{"formula": "unsupported (010) nanosheet comprising 6 cationic layers of antipolar Pbca-ZrO2", "case": "indexed on a 10.1 × 5.3 × 5.1 Å cell, with 5 H2O taken up on each face per 51 Å² cell", "xc": "one-shot HSE06 on r2SCAN+rVV10 orbitals and geometries", "remark": "not checked against measurements; some molecules are loosely bound and turn easily; sensitive to the arrangement of H", "ionisation energy change ΔIE from the bare film (bulk band-edge reference, two-face average) [eV]": -2.30}
{"formula": "bare W(110)", "case": "reaction Hf(NEtMe)4 → C12H31HfN4* + H* (by C-H scission; Hf(NEtMe)4 = tetrakis(ethylmethylamido)hafnium) at a full inhibitor layer of butanal (bound by butanal → C4H7O* + ½ H2; 4.0 per nm²), less one molecule per cell,, 1.48 nm² cell", "xc": "optB88-vdW//r2SCAN+rVV10", "remark": "not checked against measurements", "transition-state energy relative to the separated reactants [eV]": -0.45, "E_a from the adsorbed state [eV]": 0.91, "ΔE_TS, inhibited minus uninhibited surface, each at its best site [eV]": 2.28}
{"formula": "Si2H6* + Br* -> SiH3SiH2* + HBr* step on the Si-terminated TaSi2(10-12) slab", "xc": "rev-vdW-DF2", "remark": "this method missed its lab check; an adsorbate has partly split", "activation barrier with respect to the separately adsorbed reactants [eV]": 1.39}
{"formula": "gas-phase dissociative ionization e⁻ + Et2O → CH3CH2OCH2CH2 + H⁺ + 2 e⁻", "case": "parent molecule: diethyl ether", "xc": "r2SCAN-D4//ωB97X-D3(BJ)", "0 K thermochemical threshold energy [eV]": 17.70}